Calculated properties

When Ta2NiTe6 in C2/m is calculated with r2SCAN+rVV10, the Bader volume averaged over Ni sites is 15.4 Å3, the Bader volume averaged over Ta sites is 15.4 Å3 and the Bader volume averaged over Te sites is 33.0 Å3.
When ZnMgPbF6 in P-31c, #163 is calculated with r2SCAN with spin–orbit coupling, the r²SCAN energy gap with spin-orbit interaction is 4.66 eV.
When FeAgLaCaO6 in Pc, #7 is calculated with HSE06, the calculated Eg is 1.6 eV.
When GaAu5Cu4 in P4/mmm, #123 is calculated with r²SCAN, the real dielectric function ε1(633 nm) is -14 and the ε2 at 633 nm is 6.4.
When Ni2MnV in P4/mmm, #123 is calculated with r²SCAN, the nearest-neighbour Ni–Ni distance is 2.53 Å and the minimum vanadium–manganese bond distance d_min is 2.53 Å.
We ran r²SCAN on Al6CrZr in P4/mmm, #123 and found that its shear modulus μ is 89.7 GPa, its Young's modulus (Y) is 210 GPa, its Poisson ratio is 0.17, its mass per unit volume is 3.94 g cm⁻³, its bulk modulus (K) is 105 GPa and its universal elastic anisotropy (AU) is 0.28.
We ran r²SCAN on AuPd4Mn in C2/m, #12 and found that its Vzz(Mn) is 0.45 ×10²¹ V/m², its electric field gradient asymmetry η at the manganese nucleus is 0.17, its Mn NQCC (absolute value) is 3.61 MHz and its highest ν_NQR(Mn) is 1.08 MHz.
When Sn2AuPtLa in P2_1/m, #11 is calculated with r²SCAN, the CIELAB lightness is 76, the a* coordinate in CIELAB color space is -1, the b* is 3 and the chroma (C*ab) is 3.
When Sn3MnCs2O8 in R3m, #160 is calculated with r2SCAN+U, the conduction-band density-of-states effective mass is 0.40 m₀, the conduction-band effective DOS at 300 K is 6.3e+18 cm^-3, the energy offset of the next same-spin conduction band is 1.75 eV, the hole effective mass mp* is 2.9 m₀, the hole density-of-states effective mass is 7.4 m₀ and the valence-band effective DOS at 300 K is 5.1e+20 cm^-3.
We ran r2SCAN+U on Mn4O7F in P2_1, #4 and found that its Drude plasma frequency is 0.51 eV, its square root of the mean-square Fermi velocity is 1.28 ×10⁵ m/s, its ρ0 × λ is 260 ×10⁻¹⁶ Ω m², its minimum plasma frequency is 0.33 eV, its Drude plasma energy (maximum over directions) is 0.63 eV and its ρλ product along the best axis is 181 ×10⁻¹⁶ Ω m².
We ran r2SCAN+rVV10 on PdBa3P4 in Immm, #71 and found that its dip position in the reflection spectrum is 500 nm and its dip reflectivity R_dip is 30 %.
When Ca5SrSb4 in C2/m, #12 is calculated with r2SCAN+rVV10, the conduction-band density-of-states effective mass is 1.1 m₀, the conduction-band effective DOS at 300 K is 2.8e+19 cm^-3, the spacing of the two lowest CBs is 0.40 eV, the hole effective mass mp* is 0.50 m₀, the hole density-of-states effective mass is 0.98 m₀ and the valence-band effective DOS at 300 K is 2.4e+19 cm^-3.